Simulation summary

formula & symmetry & system & method & E_f [eV per atom] \\
\hline
LuPd & Pnma & ISPIN = 1 & DFT-r2SCAN & -0.95 \\